Relaxed structures from a DFT study of EtSH adsorbed on α-cristobalite SiO2(101) with 4.9 NH2 per nm²

They can include metastable forms and reference structures, such as a clean host or a free molecule. Learned potentials proposed many of the starting structures, and made any amorphous part.

A slab (C2H30N8O56SSi32), relaxed in r2SCAN+rVV10 with the first 40 atoms held:
129
Lattice="12.8567 0 0 -2.0524 12.6918 0 0 0 30" pbc="T T F"
H 7.08 2.814 5
H 3.353 5.987 5
H -0.375 9.16 5
H 8.755 12.333 5
H 1.73 0.184 5.474
H 10.859 3.357 5.474
H 7.132 6.53 5.474
H 3.405 9.703 5.474
O 5.86 1.102 6.332
O 2.133 4.275 6.332
O 11.262 7.448 6.332
O 7.535 10.621 6.332
Si 6.589 2.542 6.355
Si 2.862 5.715 6.355
Si -0.866 8.888 6.355
Si 8.264 12.061 6.355
Si 2.254 0.294 6.843
O 9.267 0.518 6.773
Si 11.383 3.467 6.843
O 5.539 3.691 6.773
Si 7.656 6.64 6.843
O 1.812 6.864 6.773
Si 3.929 9.813 6.843
O 10.941 10.037 6.773
O 0 2.816 6.898
O 9.129 5.989 6.898
O 5.402 9.162 6.898
O 1.675 12.335 6.898
Si 5.232 0.017 7.345
O 2.383 1.84 7.29
Si 1.505 3.19 7.345
O 11.512 5.013 7.29
Si 10.634 6.363 7.345
O 7.785 8.186 7.29
Si 6.907 9.536 7.345
O 4.058 11.358 7.29
O 7.806 2.577 7.414
O 4.078 5.75 7.414
O 0.351 8.923 7.414
O 9.48 12.096 7.414
Si 9.105 1.72 7.849
O 10.408 2.674 7.865
Si 5.376 4.892 7.851
O 6.68 5.846 7.866
Si 1.647 8.065 7.85
O 2.954 9.017 7.866
Si 10.778 11.237 7.851
O -0.774 12.191 7.865
O 5.271 0.646 8.828
O 1.54 3.827 8.824
O 10.667 7.005 8.822
O 6.936 10.17 8.827
O 5.173 4.321 9.349
O 1.431 7.501 9.348
O 10.575 10.664 9.349
O 8.912 1.155 9.35
Si 4.664 0.423 10.302
O 0.155 2.177 10.323
Si 0.936 3.594 10.297
O 9.285 5.354 10.317
Si 10.066 6.771 10.296
O 5.554 8.534 10.345
Si 6.34 9.949 10.305
O 1.843 11.692 10.342
O 3.641 1.626 10.63
O -0.087 4.794 10.639
O 9.042 7.968 10.647
O 5.332 11.156 10.66
Si 9.474 1.336 10.854
Si 5.738 4.49 10.855
O 3.48 7.017 10.947
Si 2.005 7.665 10.851
Si -1.712 10.839 10.854
O 10.943 0.687 11.009
O 7.213 3.85 10.979
O -0.24 10.191 10.975
O 9.579 2.888 11.298
O 5.851 6.046 11.288
O 2.124 9.215 11.301
O -1.599 12.393 11.28
O 5.857 0.459 11.393
Si 12.477 1.085 11.393
O 2.133 3.615 11.382
Si 8.73 4.268 11.382
O 11.264 6.788 11.379
Si 4.994 7.417 11.371
O 7.543 9.972 11.386
Si 1.278 10.597 11.393
Si 3.439 2.745 11.794
Si -0.288 5.918 11.795
Si 8.848 9.097 11.8
Si 5.109 12.289 11.81
O 8.48 0.548 11.866
O 4.745 3.707 11.868
O 1.02 6.876 11.869
O 10.149 10.061 11.87
N 8.942 4.937 12.937
N -0.138 1.723 12.955
N 5.178 8.047 12.953
N 1.479 11.247 12.958
H -0.334 2.71 13.099
H 8.779 5.934 13.059
H 4.833 8.99 13.092
H 1.311 12.243 13.077
N 3.19 1.995 13.302
N -0.541 5.178 13.31
N 8.601 8.357 13.318
H 8.065 12.228 13.313
N 4.831 11.669 13.36
H 2.219 1.887 13.574
H 11.342 5.078 13.578
H 7.622 8.264 13.57
H 3.888 11.388 13.598
H 12.35 1.178 13.725
H 8.586 4.428 13.732
H 4.875 7.462 13.719
H 1.079 10.74 13.735
H 9.929 2.274 13.934
H 5.551 11.205 13.892
H 3.779 2.236 14.082
H 0.03 5.458 14.091
H 9.127 8.72 14.099
S 8.305 12.019 14.62
H 8.309 0.555 14.824
C 9.847 2.069 15.003
C 9.303 0.677 15.256
H 10.835 2.199 15.448
H 9.179 2.814 15.446
H 9.226 0.475 16.326

A slab (C2H30N8O56SSi32), relaxed in r2SCAN+rVV10 with the first 40 atoms held:
129
Lattice="12.8567 0 0 -2.0524 12.6918 0 0 0 30" pbc="T T F"
H 7.08 2.814 5
H 3.353 5.987 5
H -0.375 9.16 5
H 8.755 12.333 5
H 1.73 0.184 5.474
H 10.859 3.357 5.474
H 7.132 6.53 5.474
H 3.405 9.703 5.474
O 5.86 1.102 6.332
O 2.133 4.275 6.332
O 11.262 7.448 6.332
O 7.535 10.621 6.332
Si 6.589 2.542 6.355
Si 2.862 5.715 6.355
Si -0.866 8.888 6.355
Si 8.264 12.061 6.355
Si 2.254 0.294 6.843
O 9.267 0.518 6.773
Si 11.383 3.467 6.843
O 5.539 3.691 6.773
Si 7.656 6.64 6.843
O 1.812 6.864 6.773
Si 3.929 9.813 6.843
O 10.941 10.037 6.773
O 0 2.816 6.898
O 9.129 5.989 6.898
O 5.402 9.162 6.898
O 1.675 12.335 6.898
Si 5.232 0.017 7.345
O 2.383 1.84 7.29
Si 1.505 3.19 7.345
O 11.512 5.013 7.29
Si 10.634 6.363 7.345
O 7.785 8.186 7.29
Si 6.907 9.536 7.345
O 4.058 11.358 7.29
O 7.806 2.577 7.414
O 4.078 5.75 7.414
O 0.351 8.923 7.414
O 9.48 12.096 7.414
Si 9.104 1.718 7.85
Si 10.778 11.24 7.848
O 10.407 2.674 7.866
Si 5.374 4.892 7.85
O 6.681 5.844 7.866
Si 1.649 8.065 7.852
O 2.954 9.018 7.865
O -0.773 12.191 7.865
O 5.271 0.646 8.828
O 1.543 3.833 8.821
O 10.661 6.989 8.832
O 6.948 10.165 8.828
O 8.903 1.143 9.345
O 5.154 4.329 9.349
O 10.572 10.673 9.346
O 1.45 7.5 9.353
Si 4.671 0.411 10.303
O 0.172 2.163 10.304
Si 0.94 3.586 10.292
O 9.274 5.348 10.344
Si 10.065 6.759 10.309
O 5.586 8.51 10.342
Si 6.342 9.939 10.301
O 1.842 11.683 10.331
O 3.646 1.611 10.643
O -0.087 4.78 10.645
O 5.314 11.136 10.633
O 9.055 7.964 10.671
Si 9.474 1.304 10.85
Si -1.708 10.848 10.846
O 7.203 3.832 10.939
Si 5.729 4.483 10.852
Si 2.017 7.666 10.859
O 10.949 0.664 10.972
O 3.494 7.026 10.979
O -0.241 10.192 10.965
O 9.581 2.861 11.284
O 5.852 6.032 11.31
O 2.118 9.215 11.311
O -1.595 12.398 11.293
O 5.864 0.431 11.394
Si 12.467 1.088 11.381
O 2.135 3.605 11.38
Si 8.717 4.225 11.367
O 11.264 6.773 11.393
Si 5.014 7.419 11.394
O 7.538 9.982 11.392
Si 1.275 10.597 11.39
Si 3.438 2.735 11.798
Si -0.279 5.91 11.798
Si 8.841 9.111 11.804
Si 5.117 12.252 11.802
O 8.485 0.514 11.859
O 4.746 3.694 11.87
O 1.027 6.867 11.865
O 10.152 10.065 11.856
N -0.2 1.766 12.934
H -0.329 2.772 13.014
N 8.892 4.843 12.957
N 5.224 8.073 12.959
N 1.463 11.26 12.95
H 8.461 5.747 13.116
H 5.046 9.068 13.078
H 1.272 12.252 13.071
N 3.175 1.996 13.31
N -0.525 5.183 13.318
N 4.887 11.512 13.313
N 8.545 8.518 13.367
H 8.334 11.74 13.366
H 2.201 1.896 13.58
H 11.368 5.069 13.608
H 7.594 8.226 13.562
H 3.932 11.449 13.644
H 12.138 1.305 13.675
H 8.637 4.217 13.709
H 4.835 7.562 13.739
H 1.098 10.742 13.736
H 9.235 7.965 13.851
H 3.758 2.243 14.093
H 0.08 5.411 14.09
H 10.915 11.079 14.055
H 5.554 11.675 14.054
S 8.21 12.334 14.567
C 10.773 11.333 15.106
H 8.945 10.197 15.334
H -1.712 12.347 15.264
C 9.31 11.211 15.492
H -1.478 10.649 15.708
H 9.15 11.475 16.539

A slab (C2H30N8O56SSi32), relaxed in r2SCAN+rVV10 with the first 40 atoms held:
129
Lattice="12.8567 0 0 -2.0524 12.6918 0 0 0 30" pbc="T T F"
H 7.08 2.814 5
H 3.353 5.987 5
H -0.375 9.16 5
H 8.755 12.333 5
H 1.73 0.184 5.474
H 10.859 3.357 5.474
H 7.132 6.53 5.474
H 3.405 9.703 5.474
O 5.86 1.102 6.332
O 2.133 4.275 6.332
O 11.262 7.448 6.332
O 7.535 10.621 6.332
Si 6.589 2.542 6.355
Si 2.862 5.715 6.355
Si -0.866 8.888 6.355
Si 8.264 12.061 6.355
Si 2.254 0.294 6.843
O 9.267 0.518 6.773
Si 11.383 3.467 6.843
O 5.539 3.691 6.773
Si 7.656 6.64 6.843
O 1.812 6.864 6.773
Si 3.929 9.813 6.843
O 10.941 10.037 6.773
O 0 2.816 6.898
O 9.129 5.989 6.898
O 5.402 9.162 6.898
O 1.675 12.335 6.898
Si 5.232 0.017 7.345
O 2.383 1.84 7.29
Si 1.505 3.19 7.345
O 11.512 5.013 7.29
Si 10.634 6.363 7.345
O 7.785 8.186 7.29
Si 6.907 9.536 7.345
O 4.058 11.358 7.29
O 7.806 2.577 7.414
O 4.078 5.75 7.414
O 0.351 8.923 7.414
O 9.48 12.096 7.414
Si 9.105 1.721 7.848
O 10.409 2.674 7.866
Si 5.375 4.892 7.852
O 6.681 5.845 7.865
Si 1.649 8.065 7.852
O 2.954 9.018 7.865
Si 10.778 11.238 7.851
O -0.774 12.191 7.865
O 5.267 0.65 8.826
O 1.538 3.827 8.824
O 10.659 7 8.826
O 6.947 10.171 8.824
O 10.571 10.668 9.349
O 8.908 1.157 9.351
O 5.171 4.327 9.352
O 1.443 7.5 9.352
Si 4.656 0.42 10.297
O 0.145 2.181 10.322
Si 0.93 3.596 10.295
O 9.286 5.346 10.333
Si 10.06 6.769 10.301
O 5.564 8.521 10.328
Si 6.337 9.941 10.294
O 1.825 11.695 10.326
O 3.638 1.624 10.636
O -0.09 4.799 10.637
O 5.31 11.142 10.621
O 9.034 7.965 10.653
Si 9.463 1.328 10.858
Si 5.729 4.498 10.862
Si 2.007 7.672 10.859
Si -1.72 10.844 10.855
O 10.935 0.69 11.016
O 7.202 3.853 10.99
O 3.481 7.031 10.98
O -0.249 10.195 10.979
O 9.557 2.876 11.321
O 5.841 6.05 11.303
O 2.115 9.225 11.3
O -1.607 12.398 11.283
O 5.851 0.437 11.387
Si 12.468 1.09 11.395
O 2.126 3.614 11.381
Si 8.72 4.264 11.395
O 11.259 6.791 11.383
Si 5.001 7.433 11.388
O 7.532 9.976 11.383
Si 1.269 10.605 11.388
Si 3.432 2.746 11.795
Si -0.29 5.923 11.794
Si 8.837 9.102 11.8
Si 5.102 12.253 11.788
O 8.466 0.523 11.856
O 4.736 3.709 11.871
O 1.015 6.882 11.87
O 10.141 10.062 11.868
N 5.216 8.095 12.947
N 1.479 11.267 12.947
N -0.142 1.738 12.952
N 8.931 4.93 12.954
H -0.31 2.731 13.09
H 8.776 5.929 13.066
H 5.021 9.085 13.069
H 1.297 12.26 13.068
N 3.186 1.999 13.306
N -0.54 5.177 13.308
N 8.586 8.374 13.322
N 4.867 11.514 13.3
H 7.823 12.412 13.481
H 2.212 1.882 13.568
H 11.343 5.081 13.577
H 7.61 8.267 13.578
H 3.905 11.431 13.607
H 12.35 1.202 13.732
H 8.523 4.434 13.734
H 4.862 7.574 13.736
H 1.111 10.752 13.734
H 10.111 2.18 14.047
H 7.688 1.601 14.125
H 3.75 2.282 14.091
H 0.03 5.464 14.088
H 9.133 8.702 14.103
H 5.506 11.69 14.062
S 8.157 12.582 14.774
C 9.706 1.643 14.908
C 8.209 1.86 15.046
H 7.999 2.909 15.277
H 10.234 2.003 15.794
H 7.798 1.256 15.856
